Computed values

crystal  symmetry  theory  result
RbSbO3  P6322  r2SCAN+rVV10  net magnetic moment μ 0.00 μ_B/atom
Mg$_{4}$B$_{6}$O$_{13}$  I-43m, No. 217  derived from a search for surface states (r2SCAN)  surface band gap as a percentage of the bulk gap at the semi-local level 94 %
Ir$_{2}$Ga (103) surface  P4/mmm, No. 123  r2SCAN meta-GGA  surface formation energy 1.64 J m-2
cation-ordered rock salt Li$_{3}$NbO$_{4}$ (100) surface  -  r2SCAN meta-GGA  ionization energy 6.17 eV
Cu$_{2}$GeTeSe$_{2}$  Cc, No. 9  r2SCAN+rVV10  ρ 5.88 g/cm^3; energy relative to competing phases 11 meV atom⁻¹; cohesion energy 3.60 eV/atom
Ba$_{3}$In$_{8}$Al$_{6}$Si$_{6}$O$_{35}$F$_{2}$  C2, No. 5  r2SCAN meta-GGA  formation enthalpy -2.80 eV/atom
Cu2GaAlO4  P2/c  HSE06 hybrid DFT  calculated minimum direct energy gap 3.02 eV; ρ 5.71 g/cm^3; energy relative to competing phases 6 meV atom⁻¹
Ba2Si2Te  Fd-3m  r2SCAN meta-GGA  calculated E$_{gap}$ 1.14 eV